[r2SCAN] V8O15 (P-1): shortest V–O bond length = 1.72 Å
[r2SCAN] Ba4Mo3O10 (I4/mmm, #139): shortest Mo–O bond length = 2.01 Å, shortest Ba–O bond length = 2.70 Å
[r²SCAN+rVV10] rocksalt PbSe: shortest Pb–Se bond length = 3.07 Å
[r²SCAN+rVV10] LaScSb (I4/mmm, #139): shortest Sc–Sb bond length = 3.06 Å, shortest La–Sb bond length = 3.30 Å
[r2SCAN] Mg3SeS2 (Immm): shortest Mg–S bond length = 2.59 Å, shortest Mg–Se bond length = 2.65 Å
[r²SCAN+rVV10] YInI4 (C2/m, #12): shortest Y–I bond length = 2.98 Å, shortest In–I bond length = 3.42 Å
[r²SCAN+rVV10] Y(SeH)Se (Pmn2_1, #31): shortest H–Se bond length = 1.47 Å, shortest Y–Se bond length = 2.82 Å
[r2SCAN] Ca2La2Pd15 (R-3m): smallest palladium–palladium separation d_min = 2.63 Å, shortest Ca–Pd bond length = 2.80 Å, shortest La–Pd bond length = 3.19 Å
[r²SCAN+U] Sr2CoOsO6 (P-1, #2): shortest Os–O bond length = 1.90 Å, shortest Co–O bond length = 2.04 Å, shortest Sr–O bond length = 2.52 Å
[r2SCAN] Ca2PtGe3 (P6/mmm, #191): shortest Pt–Ge bond length = 2.43 Å, shortest Ca–Ge bond length = 3.23 Å
[r²SCAN+U] Ni3(BO3)2 (Pnnm): shortest B–O bond length = 1.37 Å, shortest Ni–O bond length = 2.03 Å
[r2SCAN] Y2Sc4Al3C3 (C2/c): shortest Sc–C bond length = 2.25 Å, shortest Y–C bond length = 2.51 Å, smallest aluminum–aluminum separation d_min = 2.92 Å